Calculated properties

Q: What does MS2 give for 3R-NbS2 [R3m]?
A: The calculated bandgap is 0.00 eV.
As measured, NbS2 (2H, P63/mmc) has a band gap of 0 eV (a metal, no gap).

Q: What does PBE0 give for HgLi₂SiSSe₃ [Cm] (Cm order with 50% unlike pairs)?
A: The calculated bandgap is 3.46 eV.

Q: What does evGW0@r2SCAN give for C₈H₉NTe [P1̄]?
A: The calculated bandgap is 3.95 eV.

Task: estimate the HSE06+D3(BJ) result for C₁₆F₈I₂ [P2₁/c] (at 4 GPa).
Answer: calculated bandgap 2.68 eV

Task: estimate the rVV10 result for C₆H₁₄N₂ [P2₁/c] (+2.25% biaxial strain in the (001) plane, other dimensions held).
Answer: calculated bandgap 4.17 eV

Task: estimate the HSE12s result for L12 Pt₃Hf.
Answer: calculated bandgap 0.00 eV

Q: What does DFT-HSE06 give for CuIn2AsSe2 [I-4m2]?
A: The calculated bandgap is 0.54 eV.

Task: estimate the TPSS result for lutetia [Cmcm].
Answer: calculated bandgap 2.59 eV
In the lab, Lu2O3 (Ia-3) shows a band gap of 5.5 eV.

Task: estimate the DFT-PBEsol result for MoY₃O₆ [R3̄] (+3% biaxial strain in the (10-10) plane, other dimensions held) (remark: doubtful: a missing or small moment may come from starting with too little spin, or none).
Answer: calculated bandgap 0.00 eV

Q: What does PBE0 give for SnCdNaKS₄ [I4̄] (I-4 order with 33% unlike pairs)?
A: The calculated bandgap is 1.91 eV.

Task: estimate the DFT-HSE06 result for CuBaAs [I4₁md] (remark: doubtful).
Answer: calculated bandgap 0.77 eV

Task: estimate the DFT-HSE06 result for Nb2IrAl5 [C2/m].
Answer: calculated bandgap 0.00 eV

Task: estimate the GW (G0W0@PBE) result for Sc₄N₂Te₃ [Pnma] (+3% uniaxial strain along [100]).
Answer: calculated bandgap 1.93 eV

Task: estimate the GW (G0W0@PBEsol) result for HfBe₂ [P6/mmm].
Answer: calculated bandgap 0.00 eV

Q: What does sX-LDA give for antimonyl chloride [P4/nmm] (on the lattice of GdOCl)?
A: The calculated bandgap is 2.14 eV.

Task: estimate the B1WC result for ordered Si₀.₅Sn₀.₅ [P3m1] (-0.75% biaxial strain in the (0001) plane).
Answer: calculated bandgap 1.19 eV

Task: estimate the TPSS result for BaCa2NP [P4/mmm].
Answer: calculated bandgap 0.00 eV

Task: estimate the DD-r2SCANH result for InCdRbCl₆ [P312].
Answer: calculated bandgap 6.99 eV

Task: estimate the DFT-HSE06 result for Nb3W3Mo2 [Cmm2].
Answer: calculated bandgap 0.00 eV

Task: estimate the evGW@r2SCAN result for CCl₃F₃Ge [C2/m].
Answer: calculated bandgap 9.68 eV

Task: estimate the DFT-HSE06 result for In₂CuNaSe₄ [Fmm2].
Answer: calculated bandgap 1.09 eV

Q: What does HSEsol give for Zr2TiS2Se4 [P3m1]?
A: The calculated bandgap is 0.50 eV.

Task: estimate the vdW-DF-C09 result for GaY₃Se₂ [Immm] (at 6 GPa).
Answer: calculated bandgap 0.00 eV

Q: What does DFT-HSE06 give for CoLaSb [I4₁md] (remark: doubtful: it relaxed to a cell whose proportions differ from the given one's by over 8%)?
A: The calculated bandgap is 0.00 eV.

Q: What does r2SCAN+SOC give for ordered Zr₀.₅Hf₀.₅Ga₂ [P6/mmm]?
A: The calculated bandgap is 0.00 eV.

Task: estimate the DFT-HSE06 result for Sr2As2O2Se3 [C2/m].
Answer: calculated bandgap 1.37 eV

Q: What does DFT-PBEsol give for HgZr₄ [C2/m]?
A: The calculated bandgap is 0.00 eV.

Task: estimate the rSCAN result for AgY₂Mg [P4mm].
Answer: calculated bandgap 0.00 eV

Task: estimate the DFT-r2SCAN result for Au₃FeTi₄ [P4/mmm] (+1.5% biaxial strain in the (110) plane).
Answer: calculated bandgap 0.00 eV

Task: estimate the DFT-HSE06 result for GaNaCl₃Br [Cm] (-1.2% uniaxial strain along [010]).
Answer: calculated bandgap 5.36 eV

Q: What does TPSS give for ordered YSc₀.₅In₀.₅N₂ [I4̄m2]?
A: The calculated bandgap is 0.85 eV.

Q: What does WC give for InPd₂Sr [R3̄m]?
A: The calculated bandgap is 0.00 eV.